Calculated properties

## As substituting for Si at the Σ3 (112)[1-10] symmetric tilt grain boundary in diamond-cubic Si, substitutional on Si, 3.2 Å off the boundary plane, supercell charge +1, area per solute 1.45 nm²
r2SCAN results
remark: not checked against measurements; no finite-size charge correction
impurity segregation energy with respect to the substitutional position in bulk Si (negative = attractive): -0.07 eV